| formula | system | functional | remark | energy relative to the bulk rutile (P42/mnm) phase and free HF and H2O at 0 K [meV per cation] |
|---|---|---|---|---|
| free-standing rutile (P42/mnm) TiO<sub>2</sub>(110) slab with 4 cation layers | 2×1 cell, with 2 × (O replaced by 2 F) on each face per 38 Å² cell | r2SCAN+rVV10 | not checked against measurements; these methods wrongly put other TiO2 phases below rutile | -112.0 |